Computed values

With r2SCAN, we obtain for an O atom (bonded to 3 In and 1 Zn; 3.90 Å from the defect) at interstitial H (charge -1; as a hydroxyl; nearest metals Ga at 2.5 Å, Zn at 2.7 Å, In at 2.8 Å, Ga at 3.4 Å and Zn at 3.6 Å) in a-InGaZnO (In:Ga:Zn = 1:1:4) (remark: not checked against measurements; a learned potential made the glass; metals trap two of the electrons, and in HSE06 such forms are almost never as stable as charge +1; includes a lasting rearrangement of the glass; without the cell's charged background, about 0.2 eV higher per unit of positive charge; with the core hole its sign may differ) an initial-state chemical shift of the O 1s binding energy from its mean in the defect-free film of -0.05 eV and an initial-state O 1s core-level shift (CLS) from the same atom's binding energy in the pristine structure of 0.26 eV.

Calculations on an O atom (bonded to 1 In and 2 Ga; 3.01 Å from the defect) at an O vacancy (charge +2; the missing O was bonded to 1 In, 1 Ga and 1 Zn; nearest metals Ga at 2.0 Å, Zn at 2.1 Å, In at 2.3 Å, Ga at 2.6 Å and Ga at 3.3 Å) in low-density a-InGaZnO$_4$ (ρ = 5.53 g/cm³) with r2SCAN (remark: not checked against measurements; a learned potential made the glass; includes a lasting rearrangement of the glass; without the cell's charged background, about 0.2 eV higher per unit of positive charge; with the core hole its sign may differ) yield an initial-state chemical shift of the O 1s binding energy from its mean in the defect-free film of 1.04 eV and an initial-state O 1s core-level shift (CLS) from the same atom's binding energy in the pristine structure of 0.18 eV.

Calculations on an O atom (bonded to 1 In and 3 Zn; 3.33 Å from the defect) at an O vacancy holding one H (charge +1; as H on metal; the missing O was bonded to 1 In and 2 Zn; nearest metals Zn at 2.0 Å, Zn at 2.2 Å, In at 2.5 Å, Zn at 3.0 Å and In at 3.1 Å) in amorphous In-Ga-Zn oxide (In:Ga:Zn = 2:1:3) with r2SCAN (remark: not checked against measurements; a learned potential made the glass; without the cell's charged background, about 0.2 eV higher per unit of positive charge; with the core hole its sign may differ) yield an initial-state chemical shift of the O 1s binding energy from its mean in the defect-free film of 0.51 eV and an initial-state O 1s core-level shift (CLS) from the same atom's binding energy in the pristine structure of 0.34 eV.

Calculations on an O atom (bonded to 1 In and 2 Ga; 2.56 Å from the defect) at interstitial H (charge -1; as H on metal; nearest metals In at 1.8 Å, Zn at 2.2 Å, Zn at 2.9 Å, Zn at 2.9 Å and Ga at 3.1 Å) in amorphous In-Ga-Zn oxide (In:Ga:Zn = 1:3:2) with r2SCAN (remark: not checked against measurements; a learned potential made the glass; usually not the lowest form at this charge; includes a lasting rearrangement of the glass; without the cell's charged background, about 0.2 eV higher per unit of positive charge; with the core hole its sign may differ) yield an initial-state chemical shift of the O 1s binding energy from its mean in the defect-free film of 0.03 eV and an initial-state O 1s core-level shift (CLS) from the same atom's binding energy in the pristine structure of 0.13 eV.

With r2SCAN, we obtain for an O atom (bonded to 1 Ga and 3 Zn; 3.51 Å from the defect) at interstitial H (charge -1; as a hydroxyl; nearest metals Zn at 2.4 Å, Zn at 2.4 Å, Ga at 2.5 Å, Zn at 2.6 Å and Ga at 2.8 Å) in a-InGaZnO (In:Ga:Zn = 4:2:3) (remark: not checked against measurements; a learned potential made the glass; it may ionize in a larger cell; metals trap two of the electrons, and in HSE06 such forms are almost never as stable as charge +1; without the cell's charged background, about 0.2 eV higher per unit of positive charge; with the core hole its sign may differ) an initial-state chemical shift of the O 1s binding energy from its mean in the defect-free film of 0.26 eV and an initial-state O 1s core-level shift (CLS) from the same atom's binding energy in the pristine structure of -1.15 eV.

With r2SCAN, we obtain for an O atom (bonded to 2 Ga and 1 Zn; to 2 Ga and 2 Zn without the defect; 2.82 Å from the defect) at an O vacancy (charge 0; the missing O was bonded to 1 Ga and 3 Zn; nearest metals Zn at 1.5 Å, Ga at 1.7 Å, Zn at 1.8 Å, Zn at 2.5 Å and Ga at 3.3 Å) in non-crystalline Ga-Zn oxide of metal composition Ga:Zn = 1:1 (remark: not checked against measurements; a learned potential made the glass; with the core hole its sign may differ) an initial-state chemical shift of the O 1s binding energy from its mean in the defect-free film of 0.01 eV and an initial-state O 1s core-level shift (CLS) from the same atom's binding energy in the pristine structure of -0.13 eV.

With r2SCAN, we obtain for an O atom (bonded to 1 Ga and 3 Zn; 3.32 Å from the defect) at an O vacancy (charge 0; the missing O was bonded to 1 Ga and 2 Zn; nearest metals Zn at 1.3 Å, Ga at 1.8 Å, Zn at 2.8 Å, Ga at 3.0 Å and Zn at 3.1 Å) in non-crystalline Ga-Zn oxide of metal composition Ga:Zn = 2:1 (remark: not checked against measurements; a learned potential made the glass; includes a lasting rearrangement of the glass; with the core hole its sign may differ) an initial-state chemical shift of the O 1s binding energy from its mean in the defect-free film of -0.91 eV and an initial-state O 1s core-level shift (CLS) from the same atom's binding energy in the pristine structure of -0.18 eV.

Calculations on an O atom (bonded to 4 Zn; to 1 Ga and 3 Zn without the defect; 2.65 Å from the defect) at an O vacancy (charge +2; the missing O was bonded to 1 Ga and 3 Zn; nearest metals Zn at 2.0 Å, Zn at 2.5 Å, Zn at 2.7 Å, Ga at 2.8 Å and Ga at 3.1 Å) in amorphous In-Ga-Zn oxide (In:Ga:Zn = 1:3:6) with r2SCAN (remark: not checked against measurements; a learned potential made the glass; includes a lasting rearrangement of the glass; without the cell's charged background, about 0.2 eV higher per unit of positive charge; with the core hole its sign may differ) yield an initial-state chemical shift of the O 1s binding energy from its mean in the defect-free film of -0.07 eV and an initial-state O 1s core-level shift (CLS) from the same atom's binding energy in the pristine structure of -0.58 eV.

With r2SCAN, we obtain for an O atom (bonded to 1 In and 3 Zn; 3.77 Å from the defect) at an O vacancy (charge 0; the missing O was bonded to 1 In and 3 Zn; nearest metals In at 1.9 Å, Zn at 2.0 Å, Zn at 2.5 Å, Zn at 2.6 Å and Zn at 3.3 Å) in non-crystalline In-Zn oxide of metal composition In:Zn = 1:2 (remark: not checked against measurements; a learned potential made the glass; the structure isn't a minimum in HSE06; includes a lasting rearrangement of the glass; with the core hole its sign may differ) an initial-state chemical shift of the O 1s binding energy from its mean in the defect-free film of -0.04 eV and an initial-state O 1s core-level shift (CLS) from the same atom's binding energy in the pristine structure of 0.16 eV.

With r2SCAN, we obtain for an O atom (bonded to 3 In; 3.29 Å from the defect) at an O vacancy (charge +2; the missing O was bonded to 2 In, 1 Ga and 1 Zn; nearest metals Ga at 1.7 Å, Zn at 2.1 Å, In at 2.4 Å, In at 2.5 Å and In at 3.5 Å) in amorphous In-Ga-Zn oxide (In:Ga:Zn = 2:3:1) (remark: not checked against measurements; a learned potential made the glass; includes a lasting rearrangement of the glass; without the cell's charged background, about 0.2 eV higher per unit of positive charge; with the core hole its sign may differ) an initial-state chemical shift of the O 1s binding energy from its mean in the defect-free film of -0.66 eV and an initial-state O 1s core-level shift (CLS) from the same atom's binding energy in the pristine structure of 0.08 eV.

With r2SCAN, we obtain for an O atom (bonded to 1 In and 3 Zn; 3.09 Å from the defect) at an O vacancy holding two H (charge +2; as one H on metal and a hydroxyl; the missing O was bonded to 2 In and 2 Zn; nearest metals In at 2.0 Å, Zn at 2.5 Å, In at 2.8 Å, Zn at 3.1 Å and Zn at 3.5 Å) in amorphous In-Ga-Zn oxide (In:Ga:Zn = 1:1:2) (remark: not checked against measurements; a learned potential made the glass; without the cell's charged background, about 0.2 eV higher per unit of positive charge; with the core hole its sign may differ) an initial-state chemical shift of the O 1s binding energy from its mean in the defect-free film of 0.51 eV and an initial-state O 1s core-level shift (CLS) from the same atom's binding energy in the pristine structure of 0.49 eV.

With r2SCAN, we obtain for an O atom (bonded to 2 Ga and 1 Zn; 2.65 Å from the defect) at an O vacancy holding one H (charge +1; as H on metal; the missing O was bonded to 3 In and 1 Ga; nearest metals Ga at 2.1 Å, In at 2.2 Å, In at 2.3 Å, In at 2.6 Å and Zn at 3.6 Å) in amorphous In-Ga-Zn oxide (In:Ga:Zn = 3:2:1) (remark: not checked against measurements; a learned potential made the glass; without the cell's charged background, about 0.2 eV higher per unit of positive charge; with the core hole its sign may differ) an initial-state chemical shift of the O 1s binding energy from its mean in the defect-free film of -0.12 eV and an initial-state O 1s core-level shift (CLS) from the same atom's binding energy in the pristine structure of 0.26 eV.

Calculations on an O atom (neighbours Ga at 1.92 Å (which has 4 O), In at 2.15 Å (5 O), Ga at 2.18 Å (5 O), In at 2.19 Å (5 O); 2.5 Å from the defect) at an O vacancy (charge +2; the missing O was bonded to 1 In and 2 Ga; nearest metals In at 2.2 Å, Ga at 2.7 Å, Ga at 2.8 Å, In at 3.3 Å and Ga at 3.5 Å) in a-InGaZnO (In:Ga:Zn = 1:4:1) with r2SCAN (remark: not checked against measurements; a learned potential made the glass; without the cell's charged background, about 0.2 eV higher per unit of positive charge; with the core hole its sign may differ) yield an initial-state chemical shift of the O 1s binding energy from its mean in the defect-free film of 0.37 eV and an initial-state O 1s core-level shift (CLS) from the same atom's binding energy in the pristine structure of 0.50 eV.

Calculations on an O atom (bonded to 2 In and 2 Zn; 2.78 Å from the defect) at an O vacancy holding two H (charge +2; as one H on metal and a hydroxyl; the missing O was bonded to 2 In and 2 Zn; nearest metals In at 2.0 Å, Zn at 2.1 Å, In at 2.7 Å, Zn at 3.3 Å and Zn at 3.4 Å) in non-crystalline In-Zn oxide of metal composition In:Zn = 2:1 with r2SCAN (remark: not checked against measurements; a learned potential made the glass; without the cell's charged background, about 0.2 eV higher per unit of positive charge; with the core hole its sign may differ) yield an initial-state chemical shift of the O 1s binding energy from its mean in the defect-free film of -0.13 eV and an initial-state O 1s core-level shift (CLS) from the same atom's binding energy in the pristine structure of 0.22 eV.

With r2SCAN, we obtain for an O atom (bonded to 3 Ga and 1 Zn; 3.27 Å from the defect) at interstitial H (charge -1; as H on metal; nearest metals Ga at 1.6 Å, Ga at 2.4 Å, Ga at 2.9 Å, Ga at 3.0 Å and Zn at 3.1 Å) in non-crystalline Ga-Zn oxide of metal composition Ga:Zn = 5:1 (remark: not checked against measurements; a learned potential made the glass; usually not the lowest form at this charge; without the cell's charged background, about 0.2 eV higher per unit of positive charge; with the core hole its sign may differ) an initial-state chemical shift of the O 1s binding energy from its mean in the defect-free film of 0.84 eV and an initial-state O 1s core-level shift (CLS) from the same atom's binding energy in the pristine structure of 0.12 eV.

Calculations on an O atom (bonded to 1 In and 3 Zn; to 1 In and 2 Zn without the defect; 3.29 Å from the defect) at interstitial H (charge -1; as H on metal; nearest metals In at 1.9 Å, In at 1.9 Å, In at 2.8 Å, Zn at 3.0 Å and Zn at 3.2 Å) in amorphous In-Ga-Zn oxide (In:Ga:Zn = 5:1:6) with r2SCAN (remark: not checked against measurements; a learned potential made the glass; usually not the lowest form at this charge; without the cell's charged background, about 0.2 eV higher per unit of positive charge; with the core hole its sign may differ) yield an initial-state chemical shift of the O 1s binding energy from its mean in the defect-free film of -0.18 eV and an initial-state O 1s core-level shift (CLS) from the same atom's binding energy in the pristine structure of 0.07 eV.

With r2SCAN, we obtain for an O atom (bonded to 3 In and 1 Zn; to 2 In and 1 Zn without the defect; 3.26 Å from the defect) at an O vacancy (charge +2; the missing O was bonded to 4 In; nearest metals In at 1.8 Å, In at 2.3 Å, In at 2.7 Å, In at 2.7 Å and In at 3.4 Å) in non-crystalline In-Zn oxide of metal composition In:Zn = 1:1 (remark: not checked against measurements; a learned potential made the glass; the structure isn't a minimum in HSE06; includes a lasting rearrangement of the glass; without the cell's charged background, about 0.2 eV higher per unit of positive charge; with the core hole its sign may differ) an initial-state chemical shift of the O 1s binding energy from its mean in the defect-free film of 0.28 eV and an initial-state O 1s core-level shift (CLS) from the same atom's binding energy in the pristine structure of -0.02 eV.

Calculations on an O atom (bonded to 1 In and 3 Zn; 3.67 Å from the defect) at an O vacancy (charge 0; the missing O was bonded to 2 In, 1 Ga and 1 Zn; nearest metals Ga at 1.8 Å, In at 2.1 Å, In at 2.1 Å, Zn at 2.5 Å and Ga at 3.5 Å) in a-InGaZnO (In:Ga:Zn = 5:1:3) with r2SCAN (remark: not checked against measurements; a learned potential made the glass; with the core hole its sign may differ) yield an initial-state chemical shift of the O 1s binding energy from its mean in the defect-free film of 0.26 eV and an initial-state O 1s core-level shift (CLS) from the same atom's binding energy in the pristine structure of 0.16 eV.

With r2SCAN, we obtain for an O atom (bonded to 2 In and 2 Ga; 2.47 Å from the defect) at interstitial H (charge -1; as H on metal; nearest metals Ga at 1.6 Å, Ga at 2.0 Å, Ga at 2.4 Å, In at 3.1 Å and Ga at 3.2 Å) in non-crystalline In-Ga oxide of metal composition In:Ga = 1:5 (remark: not checked against measurements; a learned potential made the glass; usually not the lowest form at this charge; without the cell's charged background, about 0.2 eV higher per unit of positive charge; with the core hole its sign may differ) an initial-state chemical shift of the O 1s binding energy from its mean in the defect-free film of -0.12 eV and an initial-state O 1s core-level shift (CLS) from the same atom's binding energy in the pristine structure of -0.10 eV.

With r2SCAN, we obtain for an O atom (bonded to 3 In; 3.91 Å from the defect) at interstitial H (charge -1; as H on metal; nearest metals In at 1.8 Å, In at 1.9 Å, In at 3.2 Å, In at 3.3 Å and In at 3.4 Å) in am-In$_2$O$_3$ (remark: not checked against measurements; a learned potential made the glass; usually not the lowest form at this charge; includes a lasting rearrangement of the glass; without the cell's charged background, about 0.2 eV higher per unit of positive charge; with the core hole its sign may differ) an initial-state chemical shift of the O 1s binding energy from its mean in the defect-free film of -0.26 eV and an initial-state O 1s core-level shift (CLS) from the same atom's binding energy in the pristine structure of -0.07 eV.

With r2SCAN, we obtain for an O atom (bonded to 1 In and 2 Ga; to 2 In and 2 Ga without the defect; 2.54 Å from the defect) at an O vacancy (charge +2; the missing O was bonded to 1 In and 3 Ga; nearest metals In at 2.0 Å, Ga at 2.3 Å, Ga at 2.5 Å, Ga at 2.6 Å and Ga at 2.9 Å) in non-crystalline In-Ga oxide of metal composition In:Ga = 1:1 (remark: not checked against measurements; a learned potential made the glass; without the cell's charged background, about 0.2 eV higher per unit of positive charge; with the core hole its sign may differ) an initial-state chemical shift of the O 1s binding energy from its mean in the defect-free film of 0.32 eV and an initial-state O 1s core-level shift (CLS) from the same atom's binding energy in the pristine structure of 0.23 eV.

Calculations on an O atom (bonded to 2 In and 2 Ga; 2.67 Å from the defect) at interstitial H (charge -1; as H on metal; nearest metals In at 1.7 Å, Ga at 2.3 Å, In at 3.0 Å, Ga at 3.2 Å and Ga at 3.2 Å) in non-crystalline In-Ga oxide of metal composition In:Ga = 3:1 with r2SCAN (remark: not checked against measurements; a learned potential made the glass; the structure isn't a minimum in HSE06; usually not the lowest form at this charge; includes a lasting rearrangement of the glass; without the cell's charged background, about 0.2 eV higher per unit of positive charge; with the core hole its sign may differ) yield an initial-state chemical shift of the O 1s binding energy from its mean in the defect-free film of 0.67 eV and an initial-state O 1s core-level shift (CLS) from the same atom's binding energy in the pristine structure of 0.01 eV.

Calculations on an O atom (bonded to 3 In and 1 Zn; 3.58 Å from the defect) at an O vacancy (charge 0; the missing O was bonded to 2 In and 1 Ga; nearest metals In at 1.7 Å, In at 1.8 Å, Ga at 2.2 Å, In at 3.6 Å and Zn at 3.8 Å) in amorphous In-Ga-Zn oxide (In:Ga:Zn = 10:1:1) with r2SCAN (remark: not checked against measurements; a learned potential made the glass; it may ionize in a larger cell; with the core hole its sign may differ) yield an initial-state chemical shift of the O 1s binding energy from its mean in the defect-free film of -0.41 eV and an initial-state O 1s core-level shift (CLS) from the same atom's binding energy in the pristine structure of -0.30 eV.

Calculations on an O atom (bonded to 2 In and 2 Ga; 3.01 Å from the defect) at an O vacancy (charge 0; the missing O was bonded to 2 In and 2 Zn; nearest metals In at 1.3 Å, In at 1.8 Å, Zn at 2.3 Å, Zn at 2.7 Å and Ga at 3.5 Å) in a-InGaZnO (In:Ga:Zn = 2:1:1) with r2SCAN (remark: not checked against measurements; a learned potential made the glass; includes a lasting rearrangement of the glass; with the core hole its sign may differ) yield an initial-state chemical shift of the O 1s binding energy from its mean in the defect-free film of -0.33 eV and an initial-state O 1s core-level shift (CLS) from the same atom's binding energy in the pristine structure of -0.18 eV.